{"formula": "Ta₂O₅", "sg": "Pmmn, #59", "case": "(100) in-plane biaxial strain of +1.5%", "xc": "PBEsol", "longest distance from Ta to its first shell of neighbours [Å]": 2.228, "strain normal to the (100) plane [%]": -1.169}
{"formula": "ordered Ta₀.₆Nb₀.₄C", "sg": "C2/m, #12", "case": "(001) in-plane biaxial strain of -1%", "xc": "PBEsol", "longest distance from Ta to its first shell of neighbours [Å]": 2.228, "strain normal to the (001) plane [%]": 0.568}
{"formula": "HfTa2Nb4N7", "sg": "Cm", "case": "+1% biaxial strain in the (001) plane", "xc": "PBE", "longest distance from Ta to its first shell of neighbours [Å]": 2.245, "strain normal to the (001) plane [%]": -0.886}
{"formula": "ZrTaNb₂N₄", "sg": "Pmm2, #25", "xc": "PBEsol", "longest distance from Ta to its first shell of neighbours [Å]": 2.199}
{"formula": "TaW", "sg": "P2/m, #10", "case": "+1% axial strain in the [100] direction", "xc": "r2SCAN", "longest distance from Ta to its first shell of neighbours [Å]": 3.337, "mean transverse strain [%]": -0.366}
{"formula": "Cs₂AgTaS₄", "sg": "Fddd, #70", "xc": "PBEsol", "longest distance from Ta to its first shell of neighbours [Å]": 2.289}
{"formula": "HfTaSi", "sg": "Amm2", "case": "-3% uniaxial strain along [010]", "xc": "PBE", "longest distance from Ta to its first shell of neighbours [Å]": 2.987, "mean transverse strain [%]": 1.153}
{"formula": "TaNbSe₃", "sg": "P2₁/m, #11", "case": "+1.5% axial strain in the [010] direction", "xc": "PBE", "longest distance from Ta to its first shell of neighbours [Å]": 2.739, "mean transverse strain [%]": -0.367}